Hf3TaN4 (Pmm2); MS-B86bl; N(E) within ~0.4 eV of E_F: 0.308 states/eV per atom
Rh5La2B4 (Fmmm); r²SCAN+rVV10; N(E) within ~0.4 eV of E_F: 0.320 states/eV per atom
Sc5Ge2Te2 (Cmce); SOGGA; N(E) within ~0.4 eV of E_F: 0.815 states/eV per atom
Pt2In3 (P-3m1), Cd substituting for In (11-fold site), 1 in 18; DFT (PBEsol); N(E) within ~0.4 eV of E_F: 0.248 states/eV per atom
Nb3Ta5C4 (Cm); DFT (r2SCAN); N(E) within ~0.4 eV of E_F: 0.289 states/eV per atom
SnHf2S5Te (P3m1), neutral sulfur monovacancy (site 3 of 5), 36-atom cell; rev-vdW-DF2; N(E) within ~0.4 eV of E_F: 0.262 states/eV per atom
Cu4GaP10 (R3m), Co substituting for Cu (6-fold site), 1 in 8; DFT (PBEsol); N(E) within ~0.4 eV of E_F: 0.350 states/eV per atom; spin polarisation near the Fermi level: -2.56 %; total spin moment per cell: 1.133 Bohr magnetons; max. atomic spin moment m_s: 0.747 Bohr magnetons
CuPt3Y2 (P6_3/mmc), substitutional tantalum on the yttrium site, 1 in 12; DFT (r2SCAN); N(E) within ~0.4 eV of E_F: 0.466 states/eV per atom
Al2Cu2PtIrTi2 (P-4m2), neutral copper monovacancy (site 1 of 2), 32-atom cell; DFT (r2SCAN); N(E) within ~0.4 eV of E_F: 0.546 states/eV per atom
TiIr2Al (I4/mmm), Ru substituting for Ir, 1 in 16; MVS; N(E) within ~0.4 eV of E_F: 0.271 states/eV per atom
Zr4RuRh (P4/mmm), neutral Rh vacancy, 24-atom cell; r²SCAN+rVV10; N(E) within ~0.4 eV of E_F: 0.810 states/eV per atom
VNb8Be6 (P1), close pair; HISS; N(E) within ~0.4 eV of E_F: 0.737 states/eV per atom